compound; symmetry; case; functional; remark; result
AgCrTe₂; P3̄m1, trigonal; -; DFT (PBEsol); -; "density of states N(E) averaged over approximately EF ± 0.2 eV 0.291 states/eV per atom; average Fermi velocity 4.225 10⁵ m/s; spin polarisation in the vicinity of the Fermi level 60.87 %; maximum local spin moment 3.125 μ_B"
Fe₄Ni(100) surface; C2/m, monoclinic; 5.7 Å thick layer; DFT (PBEsol); -; "density of states N(E) averaged over approximately EF ± 0.2 eV 1.067 states/eV per atom; spin polarisation in the vicinity of the Fermi level -60.60 %; maximum local spin moment 2.777 μ_B"
hcp gadolinium; -; -; r2SCAN meta-GGA; doubtful; "density of states N(E) averaged over approximately EF ± 0.2 eV 0.614 states/eV per atom; spin polarisation in the vicinity of the Fermi level 16.90 %"
nickel monosilicide (NiSi); Pmmn, orthorhombic; (110) surface plane, 11.0 Å thick layer; DFT-LDA; -; density of states N(E) averaged over approximately EF ± 0.2 eV 0.214 states/eV per atom
copper(II) bromide (CuBr₂); C2/m, monoclinic; two-dimensional structure, thickness of 4 layers; PBEsol+D3(BJ); -; density of states N(E) averaged over approximately EF ± 0.2 eV 0.684 states/eV per atom
MoSi2-type Au₂Al(001) surface; I4/mmm, tetragonal; 13.1 Å thick layer; DFT (PBE); -; density of states N(E) averaged over approximately EF ± 0.2 eV 0.265 states/eV per atom
ZrTi₂N₃(010) surface; Immm, orthorhombic; 6.6 Å thick layer; DFT (PBE); -; density of states N(E) averaged over approximately EF ± 0.2 eV 0.382 states/eV per atom
Cu₃Al₂; -; film with its surfaces parallel to the (001) planes, parent-cubic {210} orientation, with a thickness of about 8 Å; r2SCAN meta-GGA; -; density of states N(E) averaged over approximately EF ± 0.2 eV 0.319 states/eV per atom